| compound | space group | functional | remark | K_0 [GPa] |
|---|---|---|---|---|
| Al5 Fe1 Ru4 | P4/mmm | MACE-MPA-0 (machine-learned potential) | - | 156 |
| Pt1 Ru2 Ti3 | P4/mmm | PET-OMat-S (machine-learned potential) | - | 196 |
| SrScAgSSe2 | Cmcm | PET-OMat-S (machine-learned potential) | - | 51 |
| In4AsPSb2 | I-4 | r2SCAN meta-GGA | - | 52 |
| Fe2CoPt3 | P4/mmm | DFT (PBEsol) | - | 243 |
| B4 Co1 Fe1 Ni6 | Amm2 | PET-OMat-S (machine-learned potential) | - | 248 |
| Au1 Ga1 Zn4 | P4/mmm | DFT (PBEsol) | - | 97 |
| Ag1 Pd1 Sc1 | I4mm | DFT (PBEsol) | - | 120 |
| Ba2 Cu2 O3 S1 | Fmmm | HSE12s | - | 86 |
| Ta5 Te4 | I4/m | DFT (PBEsol) | - | 102 |
| Pd4Pt4In | I4/mmm | r2SCAN meta-GGA | - | 210 |
| ordered Cs0.5Rb0.5SrSb | P4mm | PET-OMAD-S (machine-learned potential) | - | 16 |
| Au1 Na1 Pb1 Se2 | P2/c | SevenNet-l3i5 (machine-learned potential) | - | 17 |
| ordered HfS0.5Se1.5 | P2/m | rVV10 | - | 36 |
| ordered Cd0.75Zn0.25S0.75Te0.25 | P3m1 | PET-OMAD-S+D3(BJ) (machine-learned potential) | - | 60 |
| Ta7W | P-4m2 | EAM (force field) | - | 183 |
| La1 O6 Sr2 Ta1 | C2/m | HSE06 hybrid DFT | - | 136 |
| Li3 Lu3 S5 Se1 | Cm | r2SCAN meta-GGA | - | 53 |
| K1 O9 Rb2 Ta3 | P3m1 | DFT (PBEsol) | - | 157 |
| ordered Hf0.5Zr0.5H2S2 | C2/m | PET-OMAD-S+D3(BJ) (machine-learned potential) | - | 18 |
| Zr4Cu2Au2AlGa3 | Cmm2 | MACE-MPA-0 (machine-learned potential) | - | 101 |
| Sc3SnO | P4/mbm | DFT (PBEsol) | - | 105 |
| Na3FeSiCO7 | P21/m | DFT (PBEsol) | not the ground state | 70 |
| Co2 Nb1 Ti3 | P4/mmm | MACE-MPA-0 (machine-learned potential) | - | 156 |
| Cd3 Hg3 Se1 Te5 | Cm | MACE-MPA-0 (machine-learned potential) | - | 35 |
| Hf5 In1 | P-62m | DFT (PBEsol) | - | 114 |
| Cd2Cu3Ga | P63/mmc | SevenNet-l3i5 (machine-learned potential) | - | 106 |
| ordered Si0.75Ge0.25S2 | P1 | rVV10 | - | 20 |
| TaNbNiSi2 | Cm | r2SCAN meta-GGA | - | 224 |
| Mo2 Nb5 Ti5 | C2/m | DFT (PBEsol) | - | 161 |
| Au5Ag2 | C2/c | EAM (force field) | - | 148 |
| Cu1 Sn2 | Fm-3m | PET-OMat-S (machine-learned potential) | - | 66 |